clean Si(100)-p(2×2) buckled-dimer surface after addition of 3.4 H atoms per nm², recoil ejection of SiH from the surface, surface-normal impulse toward the vacuum on all of SiH, linked to the slab by 3 Si–Si bonds, its Si located 1.39 Å below the uppermost atom, 1.18 nm² cell at 0 K; r²SCAN molecular dynamics (remark: this method missed its lab check on differences between elements' cohesive energies); Eth for recoil ejection 9.47 eV; ratio of the threshold recoil energy Tth to the fixed-atom removal energy E_rem 1.36